{"compound": "TiGeO4", "space_group": "Cmmm", "method": "r²SCAN+U", "ρ [g/cm^3]": 5.16, "energy above the convex hull of competing phases [meV per atom]": 13}
{"compound": "Y3N", "space_group": "C2/m", "method": "r2SCAN", "enthalpy of formation [eV per atom]": -0.88}
{"compound": "Ca4C3", "space_group": "P6/mmm", "method": "r2SCAN", "magnetic moment per atom [μ_B/atom]": 0.17}
{"compound": "Cu4ZrO4", "space_group": "P1", "method": "r2SCAN", "volume [Å3/atom]": 11.1}
{"compound": "ScWP2", "space_group": "P1", "method": "r²SCAN+rVV10", "volume [Å3/atom]": 16.7}
{"compound": "V2MoO6", "space_group": "P21/c", "method": "r²SCAN+U", "magnetic moment per atom [μ_B/atom]": 0.44}
{"compound": "Cu2ZnO2", "space_group": "P2_12_12_1", "method": "r²SCAN+rVV10", "ρ [g/cm^3]": 5.99, "energy above the convex hull of competing phases [meV per atom]": 164, "E_coh [eV per atom]": 3.95}
{"compound": "LaGeO2(PO4)", "space_group": "P-1", "method": "r²SCAN+rVV10", "magnetic moment per atom [μ_B/atom]": 0.00}